Computed values

MgHf [R-3m] | DFT (r2SCAN) | worst-axis resistivity scaling figure of merit ρ$_0$ × λ: 31.7 ×10⁻¹⁶ Ω m²
HfNi4P2 [P42/mnm] | DFT (r2SCAN) | worst-axis resistivity scaling figure of merit ρ$_0$ × λ: 12.5 ×10⁻¹⁶ Ω m²
In$_2$La [P6/mmm] | DFT (r2SCAN) | worst-axis resistivity scaling figure of merit ρ$_0$ × λ: 20.7 ×10⁻¹⁶ Ω m²
Ga$_2$SiY [P4/mmm] | DFT (r2SCAN) | worst-axis resistivity scaling figure of merit ρ$_0$ × λ: 10.4 ×10⁻¹⁶ Ω m²
Pd$_3$PtY$_4$ [Pmm2] | DFT (r2SCAN) | worst-axis resistivity scaling figure of merit ρ$_0$ × λ: 29.4 ×10⁻¹⁶ Ω m²
I$_2$PY$_2$ [P$\bar{3}$m1] | r2SCAN+rVV10 | worst-axis resistivity scaling figure of merit ρ$_0$ × λ: 853 ×10⁻¹⁶ Ω m²
Fe$_2$Pt$_5$Rh$_2$ [Fmmm] | DFT (r2SCAN) | worst-axis resistivity scaling figure of merit ρ$_0$ × λ: 11.7 ×10⁻¹⁶ Ω m² | spin polarization P of the electric current: 34 %
ZrZnAl2 [P4/mmm] | DFT (r2SCAN) | worst-axis resistivity scaling figure of merit ρ$_0$ × λ: 15.7 ×10⁻¹⁶ Ω m²
C$_2$Hf$_4$InSe [P$\bar{6}$m2] | DFT (r2SCAN) | worst-axis resistivity scaling figure of merit ρ$_0$ × λ: 77.4 ×10⁻¹⁶ Ω m²
BaAg3Si [P4/nmm] | DFT (r2SCAN) | worst-axis resistivity scaling figure of merit ρ$_0$ × λ: 29.0 ×10⁻¹⁶ Ω m²
CuGa$_4$Ir$_5$ [P4/mmm] | DFT (r2SCAN) | worst-axis resistivity scaling figure of merit ρ$_0$ × λ: 25.2 ×10⁻¹⁶ Ω m²
InPdTm [P$\bar{6}$2m] | DFT (r2SCAN) | worst-axis resistivity scaling figure of merit ρ$_0$ × λ: 24.0 ×10⁻¹⁶ Ω m²
LaRh3Sb [Cmcm] | DFT (r2SCAN) | worst-axis resistivity scaling figure of merit ρ$_0$ × λ: 29.0 ×10⁻¹⁶ Ω m²
GaHf$_2$Ni$_9$ [P4/mmm] | DFT (r2SCAN) | worst-axis resistivity scaling figure of merit ρ$_0$ × λ: 44.0 ×10⁻¹⁶ Ω m² | spin polarization P of the electric current: 10 %
AlLa$_2$Ni$_2$ [P4/mbm] | DFT (r2SCAN) | worst-axis resistivity scaling figure of merit ρ$_0$ × λ: 18.4 ×10⁻¹⁶ Ω m²
AgPdZn$_{14}$ [P4/mmm] | DFT (r2SCAN) | worst-axis resistivity scaling figure of merit ρ$_0$ × λ: 10.8 ×10⁻¹⁶ Ω m²
Ca2Ir2ZnGe3 [Cm] | DFT (r2SCAN) | worst-axis resistivity scaling figure of merit ρ$_0$ × λ: 26.5 ×10⁻¹⁶ Ω m²
Ga$_2$ScZn [Cmcm] | DFT (r2SCAN) | worst-axis resistivity scaling figure of merit ρ$_0$ × λ: 16.7 ×10⁻¹⁶ Ω m²
NdSb2 [Cmce] | r2SCAN+rVV10 | worst-axis resistivity scaling figure of merit ρ$_0$ × λ: 267 ×10⁻¹⁶ Ω m²
Na$_4$Np$_3$S$_8$Th [R$\bar{3}$m] | DFT (r2SCAN) | worst-axis resistivity scaling figure of merit ρ$_0$ × λ: 84.4 ×10⁻¹⁶ Ω m² | spin polarization P of the electric current: 99 %
Hf$_2$Sc$_3$Zr$_3$ [Immm] | DFT (r2SCAN) | worst-axis resistivity scaling figure of merit ρ$_0$ × λ: 13.7 ×10⁻¹⁶ Ω m²
NiSiZr$_4$ [I422] | DFT (r2SCAN) | worst-axis resistivity scaling figure of merit ρ$_0$ × λ: 16.9 ×10⁻¹⁶ Ω m²
C$_2$RhSr [P4$_1$] | DFT (r2SCAN) | worst-axis resistivity scaling figure of merit ρ$_0$ × λ: 36.4 ×10⁻¹⁶ Ω m²
Zr2CuAl5 [Pbam] | DFT (r2SCAN) | worst-axis resistivity scaling figure of merit ρ$_0$ × λ: 18.4 ×10⁻¹⁶ Ω m²
TiCrSi [Pnma] | DFT (r2SCAN) | worst-axis resistivity scaling figure of merit ρ$_0$ × λ: 79.3 ×10⁻¹⁶ Ω m²
Ge$_5$Ir$_3$Y$_2$ [Ibam] | DFT (r2SCAN) | worst-axis resistivity scaling figure of merit ρ$_0$ × λ: 33.1 ×10⁻¹⁶ Ω m²
Li$_5$Tl$_2$ [R$\bar{3}$m] | DFT (r2SCAN) | worst-axis resistivity scaling figure of merit ρ$_0$ × λ: 13.9 ×10⁻¹⁶ Ω m²
Mg5In5Ga2 [C2/m] | DFT (r2SCAN) | worst-axis resistivity scaling figure of merit ρ$_0$ × λ: 13.5 ×10⁻¹⁶ Ω m²
Nb$_5$Zn [Cmmm] | DFT (r2SCAN) | worst-axis resistivity scaling figure of merit ρ$_0$ × λ: 12.1 ×10⁻¹⁶ Ω m²
AgAl$_5$Zn$_6$ [C2/m] | DFT (r2SCAN) | worst-axis resistivity scaling figure of merit ρ$_0$ × λ: 9.61 ×10⁻¹⁶ Ω m²
AuCaY$_2$ [Cmcm] | DFT (r2SCAN) | worst-axis resistivity scaling figure of merit ρ$_0$ × λ: 40.9 ×10⁻¹⁶ Ω m² | spin polarization P of the electric current: -27 %
Cu$_2$TiZr [P4/mmm] | DFT (r2SCAN) | worst-axis resistivity scaling figure of merit ρ$_0$ × λ: 23.3 ×10⁻¹⁶ Ω m² | spin polarization P of the electric current: -43 %